Ge2TeS3 (C2), -1% uniaxial strain along [010] / hybrid DFT (HSE06) / computed lowest direct bandgap: 2.742 eV / median energy of optical transitions: 6.159 eV
ZrPdSi (No. 62), pressure: 6 GPa / r²SCAN+SOC / computed energy band gap: 0.0 eV